{"compound": "A15 V3Ga", "system": "shear strain of +1.8% between the [110] and [001] directions", "method": "PET-MAD-S 1.6 (machine-learned potential)", "energy relative to the unstrained cell [meV/atom]": 0.570, "shear stress [GPa]": 0.742}
{"compound": "N2 Si1 Zn1", "space_group": "R-3m", "system": "uniaxially strained by +1.6% along [0001]", "method": "PET-MAD-S 1.6 (machine-learned potential)", "energy relative to the unstrained cell [meV/atom]": 3.352, "uniaxial stress, positive in tension [GPa]": 7.968}
{"compound": "pseudocubic Si3P4", "space_group": "P-43m", "system": "+0.75% biaxial strain in the (110) plane", "method": "MACE-MPA-0+D3(BJ) (machine-learned potential)", "energy relative to the unstrained cell [meV/atom]": 1.062, "mean in-plane stress, positive in tension [GPa]": 1.233}
{"compound": "1T-HfSe2", "space_group": "P-3m1", "system": "+1% uniaxial strain along [0001], other dimensions held", "method": "SCAN+rVV10", "remark": "doubtful: the pseudopotential, basis or grid may have caused an error", "energy relative to the unstrained cell [meV/atom]": -0.167, "uniaxial stress, positive in tension [GPa]": 0.282}
{"compound": "Ruddlesden-Popper Ba2ZrO4", "space_group": "I4/mmm", "system": "(001) biaxial strain, ε = -1.5%", "method": "r²SCAN", "energy relative to the unstrained cell [meV/atom]": 5.958, "mean in-plane stress, positive in tension [GPa]": -3.881}
{"compound": "antifluorite Mg2Si", "system": "uniaxially strained by +1% along [111]", "method": "vdW-DF-C09", "energy relative to the unstrained cell [meV/atom]": 0.793, "uniaxial stress, positive in tension [GPa]": 1.144}
{"compound": "2H-SiC", "space_group": "P63mc", "system": "shear strain of +1.5% between the [1-100] and [11-20] directions", "method": "PET-OMAD-S (machine-learned potential)", "energy relative to the unstrained cell [meV/atom]": 1.383, "shear stress [GPa]": 2.833}
{"compound": "wurtzite CdSe", "space_group": "P63mc", "system": "+1% biaxial strain in the (10-10) plane", "method": "vdW-DF", "energy relative to the unstrained cell [meV/atom]": 0.973, "mean in-plane stress, positive in tension [GPa]": 0.520}
{"compound": "BaCaAg2As2", "space_group": "P-3m1", "system": "+2% biaxial strain in the (11-20) plane", "method": "BEEF-vdW", "energy relative to the unstrained cell [meV/atom]": 4.908, "mean in-plane stress, positive in tension [GPa]": 1.503}
{"compound": "Ca2 F6 Sr1", "space_group": "P-31m", "system": "(0001) biaxial strain, ε = -0.8%", "method": "PBEsol", "energy relative to the unstrained cell [meV/atom]": 0.457, "mean in-plane stress, positive in tension [GPa]": -0.548}
{"compound": "LiNbO3-type ZnSnO3", "space_group": "R3c", "system": "+4.5% [1-100] uniaxial strain, lateral dimensions fixed", "method": "PET-MAD-S 1.6 (machine-learned potential)", "energy relative to the unstrained cell [meV/atom]": 21.47, "uniaxial stress, positive in tension [GPa]": 13.03}
{"compound": "Heusler Co2MnGa", "space_group": "Fm-3m", "system": "-1% biaxial strain in the (111) plane", "method": "HSE06", "remark": "doubtful", "energy relative to the unstrained cell [meV/atom]": 2.267, "mean in-plane stress, positive in tension [GPa]": -2.716}
{"compound": "RbTaF6", "space_group": "Fm-3m", "system": "+1% uniaxial strain along [111]", "method": "r²SCAN", "energy relative to the unstrained cell [meV/atom]": 0.023, "uniaxial stress, positive in tension [GPa]": 0.029}
{"compound": "S1 Se2", "space_group": "C2", "system": "(010) biaxial strain, ε = -0.5%", "method": "r2SCAN+D3(BJ)", "remark": "doubtful: it relaxed to a cell whose proportions differ from the given one's by over 8%", "energy relative to the unstrained cell [meV/atom]": 0.251, "mean in-plane stress, positive in tension [GPa]": -0.310}
{"compound": "Cd1 Li2 S4 Sn1", "space_group": "I-42m", "system": "+3% (001) biaxial strain, out-of-plane dimension fixed", "method": "r²SCAN", "energy relative to the unstrained cell [meV/atom]": 12.09, "mean in-plane stress, positive in tension [GPa]": 2.671}
{"compound": "ordered LiCl0.5I0.5", "space_group": "I-42d", "system": "(001) biaxial strain, ε = -3%", "method": "LDA", "energy relative to the unstrained cell [meV/atom]": 2.563, "mean in-plane stress, positive in tension [GPa]": -0.596}
{"compound": "WInO4", "space_group": "Cmmm", "system": "+3% biaxial strain in the (001) plane", "method": "PET-MAD-S 1.6 (machine-learned potential)", "energy relative to the unstrained cell [meV/atom]": 24.96, "mean in-plane stress, positive in tension [GPa]": 11.00}
{"compound": "As1 In5 P3 Sb1", "space_group": "Cm", "system": "(001) biaxial strain, ε = +1.5%", "method": "r²SCAN", "energy relative to the unstrained cell [meV/atom]": 3.810, "mean in-plane stress, positive in tension [GPa]": 1.435}
{"compound": "F2 Hg1", "space_group": "Pnma", "system": "uniaxially strained by +3% along [100]", "method": "PBEsol", "energy relative to the unstrained cell [meV/atom]": 1.888, "uniaxial stress, positive in tension [GPa]": 1.506}
{"compound": "S1 Zn1", "space_group": "P63mc", "system": "(0001) biaxial strain, ε = +2%", "method": "Stillinger-Weber (force field)", "energy relative to the unstrained cell [meV/atom]": 4.565, "mean in-plane stress, positive in tension [GPa]": 1.882}
{"compound": "ScInAlN3", "space_group": "P3m1", "system": "+2% biaxial strain in the (0001) plane, other dimensions held", "method": "r²SCAN", "energy relative to the unstrained cell [meV/atom]": 13.78, "mean in-plane stress, positive in tension [GPa]": 10.18}
{"compound": "Ga2 Te5", "space_group": "I4/m", "system": "+2.4% [001] uniaxial strain, lateral dimensions fixed", "method": "PET-OMAD-S (machine-learned potential)", "energy relative to the unstrained cell [meV/atom]": 3.562, "uniaxial stress, positive in tension [GPa]": 1.566}
{"compound": "Zn2Si2PAs3", "space_group": "C2", "system": "+3% biaxial strain in the (001) plane, other dimensions held", "method": "r²SCAN", "energy relative to the unstrained cell [meV/atom]": 21.37, "mean in-plane stress, positive in tension [GPa]": 5.136}
{"compound": "As2 K3 Na2 Rb1", "space_group": "P3m1", "system": "-3% [11-20] uniaxial strain, lateral dimensions fixed", "method": "r²SCAN", "energy relative to the unstrained cell [meV/atom]": 3.567, "uniaxial stress, positive in tension [GPa]": -1.188}
{"compound": "Ag2 K2 S4 Th1", "space_group": "C2/m", "system": "+1.6% [100] uniaxial strain, lateral dimensions fixed", "method": "SevenNet-0 (machine-learned potential)", "energy relative to the unstrained cell [meV/atom]": 1.226, "uniaxial stress, positive in tension [GPa]": 0.944}
{"compound": "Si1 Te1", "space_group": "Cmc21", "system": "(010) biaxial strain, ε = -2%", "method": "rVV10", "energy relative to the unstrained cell [meV/atom]": 6.514, "mean in-plane stress, positive in tension [GPa]": -1.794}
{"compound": "Al1 Ga1 N4 Sc2", "space_group": "C2/m", "system": "(001) biaxial strain, ε = +2.4%", "method": "LDA", "energy relative to the unstrained cell [meV/atom]": 12.95, "mean in-plane stress, positive in tension [GPa]": 8.385}
{"compound": "ordered Mg0.5Cd0.5S", "space_group": "R3m", "system": "uniaxially strained by +1% along [0001]", "method": "revTPSS", "energy relative to the unstrained cell [meV/atom]": 0.473, "uniaxial stress, positive in tension [GPa]": 0.674}
{"compound": "Ag3 F7 Ti1", "space_group": "R3m", "system": "+2% [11-20] uniaxial strain, lateral dimensions fixed", "method": "PBEsol", "energy relative to the unstrained cell [meV/atom]": 1.364, "uniaxial stress, positive in tension [GPa]": 1.603}
{"compound": "Cu1 Rh1 Te4", "space_group": "P2/m", "system": "uniaxially strained by +1.6% along [100]", "method": "SevenNet-l3i5 (machine-learned potential)", "energy relative to the unstrained cell [meV/atom]": 0.747, "uniaxial stress, positive in tension [GPa]": 0.591}
{"compound": "Al2 In3 P4 Sb1", "space_group": "Imm2", "system": "uniaxially strained by +0.8% along [100]", "method": "r²SCAN", "energy relative to the unstrained cell [meV/atom]": 0.491, "uniaxial stress, positive in tension [GPa]": 0.782}
{"compound": "CuF3", "space_group": "R-3c", "system": "+2.4% biaxial strain in the (10-10) plane", "method": "r²SCAN", "energy relative to the unstrained cell [meV/atom]": 4.314, "mean in-plane stress, positive in tension [GPa]": 2.536}